Calculated properties

normal As–As bond in the vicinity of the In0.5Ga0.5As(001)/Al2O3 interface (In0.5Ga0.5As with As termination), 1.2 Å into the In0.5Ga0.5As from interface 1, the upper As-terminated (001) face of In0.5Ga0.5As against Al2O3, total charge 0, reaction: among the atoms of As-As + HCl, a step that breaks As-As and As-H and forms As-As and As-H | r2SCAN+rVV10 + transition-state theory with a kT/h prefactor (remark: one path at one site in one model; a more direct path may be much lower; not checked against measurements) | lg(k_f/s⁻¹), ZPE-corrected, at 125 °C: -6.5 | lg(k_f/s⁻¹), ZPE-corrected, at 400 °C: 1.7 | log10(k_reverse [s⁻¹]) at 125 °C, incl. ZPE: -16.0 | log10(k_reverse [s⁻¹]) at 400 °C, incl. ZPE: -4.0
regular Hf-O bond near the interface of amorphous-SiO2-supported orthorhombic Hf0.5Zr0.5O2(100), 0.2 Å into the orthorhombic Hf0.5Zr0.5O2 from interface 1, total charge 0, reaction: among the atoms of Hf-O + HF, a step that breaks Zr-O, Hf-O, Hf-O, Hf-O, Si-O and F-H and forms Zr-O, Hf-O, Hf-O, Si-F and O-H | HISS + transition-state theory with a kT/h prefactor (remark: one path at one site in one model; a more direct path may be much lower; an end point may not be fully relaxed; not checked against measurements) | lg(k_f/s⁻¹), ZPE-corrected, at 125 °C: -6.5 | lg(k_f/s⁻¹), ZPE-corrected, at 400 °C: 1.6
V_O near the SiO2/Si(110) interface, 0.1 Å into the Si from interface 1, total charge 0, reaction: Si-Si + H2 → Si-H + H-Si | HSE06 + transition-state theory with a kT/h prefactor (remark: one path at one site in one model; not checked against measurements) | lg(k_f/s⁻¹), ZPE-corrected, at 125 °C: -15.5 | lg(k_f/s⁻¹), ZPE-corrected, at 400 °C: -3.6 | log10(k_reverse [s⁻¹]) at 125 °C, incl. ZPE: -17.6 | log10(k_reverse [s⁻¹]) at 400 °C, incl. ZPE: -4.9
twofold-coordinated N with a dangling bond (bonded to two Si) near the Si3N4/Si(001) interface, 1.6 Å into the amorphous Si3N4 from interface 1, total charge 0, reaction: N-H → bare N + H in a nearby bond | RPBE + transition-state theory with a kT/h prefactor (remark: one path at one site in one model; the bonds that change differ from those named; not checked against measurements) | lg(k_f/s⁻¹), ZPE-corrected, at 125 °C: -11.7 | lg(k_f/s⁻¹), ZPE-corrected, at 400 °C: -1.4
near-interface Ge dangling bond backed by three Ge, GeO2 on Ge(001), 0.9 Å into the Ge from interface 1, total charge 0, reaction: Ge-H → bare Ge + H on a nearby anion | HSE06 + transition-state theory with a kT/h prefactor (remark: one path at one site in one model; not checked against measurements) | lg(k_f/s⁻¹), ZPE-corrected, at 125 °C: 5.7 | lg(k_f/s⁻¹), ZPE-corrected, at 400 °C: 8.9
O vacancy near the SiO2/polar-GaN interfaces, 1.1 Å into the amorphous SiO2 from interface 2, the N face, (000-1), of GaN against SiO2, total charge 0, reaction: Si-Si + H2 → Si-H + H-Si | HISS + transition-state theory with a kT/h prefactor (remark: one path at one site in one model; not checked against measurements) | lg(k_f/s⁻¹), ZPE-corrected, at 125 °C: -21.7 | lg(k_f/s⁻¹), ZPE-corrected, at 400 °C: -7.3 | log10(k_reverse [s⁻¹]) at 125 °C, incl. ZPE: -12.1 | log10(k_reverse [s⁻¹]) at 400 °C, incl. ZPE: -1.6
Si₃≡C• defect near the nitrided SiO2/4H-SiC interface on the (0001) and (000-1) faces, 0.9 Å into the 4H-SiC from interface 2, the C face, (000-1), of 4H-SiC against nitrided SiO2, total charge 0, reaction: C-H + H′2 → C-H′ + HH′ | r2SCAN+rVV10 + transition-state theory with a kT/h prefactor (remark: one path at one site in one model; the same calculation in HSE06 missed its lab check) | lg(k_f/s⁻¹), ZPE-corrected, at 125 °C: -16.1 | lg(k_f/s⁻¹), ZPE-corrected, at 400 °C: -4.0 | log10(k_reverse [s⁻¹]) at 125 °C, incl. ZPE: -16.3 | log10(k_reverse [s⁻¹]) at 400 °C, incl. ZPE: -4.1
S vacancy near the interface of amorphous HfO2 on single-layer MoS2, 1.5 Å into the monolayer MoS2 from interface 2, total charge +1, reaction: H in the S vacancy → the vacancy + H on a nearby anion | r2SCAN+rVV10 + transition-state theory with a kT/h prefactor (remark: one path at one site in one model; not checked against measurements) | lg(k_f/s⁻¹), ZPE-corrected, at 125 °C: -8.4 | lg(k_f/s⁻¹), ZPE-corrected, at 400 °C: 0.6
SiO2 on biaxially strained Si0.5Ge0.5(001) (in-plane lattice constant of Si), Si dangling bond (backed by two Si and one Ge, a centre of the Pb family) near the interface, 0.9 Å into the Si0.5Ge0.5 from interface 1, total charge 0, reaction: Si• + HCl → Si-Cl + H | r2SCAN + transition-state theory with a kT/h prefactor (remark: one path at one site in one model; a route with other bond changes is lower; the released atom ends up bonded, not free; not checked against measurements) | lg(k_f/s⁻¹), ZPE-corrected, at 125 °C: 7.0 | lg(k_f/s⁻¹), ZPE-corrected, at 400 °C: 9.6
an O vacancy near the interface of monoclinic HfO2(001) on amorphous SiO2, 2.2 Å into the amorphous SiO2 from interface 1, total charge 0, reaction: among the atoms of Si-Si + NH3, a step that breaks Si-Si and N-H and forms Hf-O, Hf-N, Hf-O, Si-O and Si-H | RPBE + transition-state theory with a kT/h prefactor (remark: one path at one site in one model; a more direct path may be much lower; not checked against measurements) | lg(k_f/s⁻¹), ZPE-corrected, at 125 °C: 4.2 | lg(k_f/s⁻¹), ZPE-corrected, at 400 °C: 8.0 | log10(k_reverse [s⁻¹]) at 125 °C, incl. ZPE: -17.7 | log10(k_reverse [s⁻¹]) at 400 °C, incl. ZPE: -5.0
near-interface Si dangling bond backed by three O, SiO2 on Si0.75Ge0.25(110) strained to Si, 4.3 Å into the amorphous SiO2 from interface 2, total charge 0, reaction: Si• + HCl → Si-Cl + H | HSE06 + transition-state theory with a kT/h prefactor (remark: one path at one site in one model; an end point may not be fully relaxed; a higher saddle may be missing; not checked against measurements) | lg(k_f/s⁻¹), ZPE-corrected, at 125 °C: 3.6 | lg(k_f/s⁻¹), ZPE-corrected, at 400 °C: 7.6 | log10(k_reverse [s⁻¹]) at 125 °C, incl. ZPE: -9.5 | log10(k_reverse [s⁻¹]) at 400 °C, incl. ZPE: -0.1
O vacancy near the amorphous Al2O3/amorphous SiO2 interface, 6.1 Å into the amorphous SiO2 from interface 1, total charge +1, reaction: among the atoms of Si-H-Si, a step that breaks Si-H and forms O-H | HSE06 + transition-state theory with a kT/h prefactor (remark: one path at one site in one model; a more direct path may be much lower; may include a change elsewhere in the stack; more than one step, with one saddle converged; not checked against measurements) | lg(k_f/s⁻¹), ZPE-corrected, at 125 °C: -27.3 | lg(k_f/s⁻¹), ZPE-corrected, at 400 °C: -10.6 | log10(k_reverse [s⁻¹]) at 125 °C, incl. ZPE: 0.9 | log10(k_reverse [s⁻¹]) at 400 °C, incl. ZPE: 6.1
intact Si-O bond near the Si4O5N2/Si interface on the (001) face, 1.4 Å into the amorphous Si4O5N2 from interface 1, total charge 0, reaction: among the atoms of Si-O + H2, a step that breaks H-H and forms Si-H and O-H | RPBE + transition-state theory with a kT/h prefactor (remark: one path at one site in one model; a more direct path may be much lower; not checked against measurements) | lg(k_f/s⁻¹), ZPE-corrected, at 125 °C: -24.4 | lg(k_f/s⁻¹), ZPE-corrected, at 400 °C: -8.9
Ge_2Si≡Ge• defect near the interface of SiO2 on unstrained Si0.25Ge0.75(001), 0.5 Å into the Si0.25Ge0.75 from interface 2, total charge 0, reaction: Ge-H → bare Ge + H in a nearby bond | r2SCAN + transition-state theory with a kT/h prefactor (remark: one path at one site in one model; more than one step, with one saddle converged; the same calculation in HSE06 missed its lab check) | lg(k_f/s⁻¹), ZPE-corrected, at 125 °C: -12.1 | lg(k_f/s⁻¹), ZPE-corrected, at 400 °C: -1.7 | log10(k_reverse [s⁻¹]) at 125 °C, incl. ZPE: 4.6 | log10(k_reverse [s⁻¹]) at 400 °C, incl. ZPE: 8.2